TiRhCoAl in P4mm was studied in DFT (PBEsol), where its Debye temperature ΘD from the average sound velocity equals 443.0 K. Within DFT (PBE), fcc calcium is found to have a Debye temperature ΘD from the average sound velocity of 225.0 K. Measurements on Ca (Fm-3m) find a Debye temperature of 230 K (fcc, low-temperature value). trigonal Ru2Ir intermetallic in P-3m1 was studied in DFT (PBEsol), where its Debye temperature ΘD from the average sound velocity equals 530.2 K. Within DFT (PBE), cubic K4Cl3F in Pm-3m is found to have a Debye temperature ΘD from the average sound velocity of 242.9 K. orthorhombic Ta3NbC4 (tantalum niobium carbide) in Cmmm was studied in DFT (PBEsol), where its Debye temperature ΘD from the average sound velocity equals 619.0 K. Within DFT (PBEsol), hexagonal MoTiN2 (molybdenum titanium nitride) in P-6m2 is found to have a Debye temperature ΘD from the average sound velocity of 745.4 K. Within PET-OMAD-S (machine-learned potential), tetragonal SrLa intermetallic in P4/mmm is found to have a Debye temperature ΘD from the average sound velocity of 124.4 K. Within DFT (PBEsol), wurtzite indium phosphide in P6_3mc is found to have a Debye temperature ΘD from the average sound velocity of 292.7 K. Experimentally, InP (F-43m) has a Debye temperature of 322 K (calorimetric, low-temperature specific heat).